DFT results

compound & space group & system & functional & remark & applied uniaxial stress (σ > 0 for tension) [GPa] \\
\hline
GaAlO$_{3}$ & No. 161 & -2% [0001] uniaxial strain & DFT (PBE) & doubtful & -6.512 \\
LiLaBi2 & P4/nmm & -1.5% uniaxial strain along [110] & DFT (PBEsol) & - & -0.973 \\
Ba2ZrPbO6 & P4/mmm & +2% uniaxial strain along [001], other dimensions held & DFT (PBEsol) & - & 4.878 \\
3R-copper indium oxide & - & -3% [0001] uniaxial strain & DFT-LDA & doubtful & -7.864 \\
KNaPbN$_{2}$ & No. 115 & under uniaxial strain of +1.5% in the [110] direction, other dimensions fixed & DFT (PBE) & - & 1.443 \\
ordered In$_{0.5}$Ga$_{0.5}$Sb$_{0.75}$P$_{0.25}$ & No. 160 & +1.5% [11-20] uniaxial strain & r²SCAN+D4 & - & 1.030 \\
ordered Ge$_{0.625}$Si$_{0.375}$ & No. 8 & under uniaxial strain of +4.5% in the [100] direction, other dimensions fixed & DFT (PBEsol) & - & 6.660 \\
Pd$_{3}$AuCu$_{4}$ & No. 25 & under uniaxial strain of -3% in the [001] direction, other dimensions fixed & DFT (PBEsol) & doubtful & -9.835 \\